Q: What does DFT-r2SCAN give for Au at the Al position in zinc-blende AlAs (F-43m)?
A: The nearest-neighbour distance d_NN of Au (neighbour: As), charge -1 is 2.51 Å, the Au displacement from the ideal lattice site, charge state -1 is 0.09 Å, the nearest-neighbour distance d_NN of Au (neighbour: As), charge -2 is 2.49 Å and the Au displacement from the ideal lattice site, charge state -2 is 0.16 Å.